We ran r2SCAN+rVV10 on a shorted capacitor of tetragonal (P4mm) PbTiO3 (001) between Ir(001) electrodes (16 cation planes thick, ending in TiO2 below and PbO above, fcc Ir strained to fit the film, abrupt single-domain model, polarized away from the top interface) (remark: not checked against measurements; carriers spilled into the film in r2SCAN+rVV10, so barriers and fields reflect a pinned band edge, not the interface) and found that its out-of-plane polarization of the mid-film structure, evaluated at zero field is 70.1 μC/cm² and its mid-film electric displacement is 67.7 μC/cm².
When a shorted capacitor of tetragonal (P4mm) PbTiO3 (001) between Cr(001) electrodes (16 cation planes thick, ending in TiO2 below and PbO above, bcc Cr strained to fit the film, abrupt single-domain model, polarized away from the top interface) is calculated with r2SCAN+rVV10 (remark: not checked against measurements; carriers spilled into the film in r2SCAN+rVV10, so barriers and fields reflect a pinned band edge, not the interface), the out-of-plane polarization of the mid-film structure, evaluated at zero field is 89.3 μC/cm².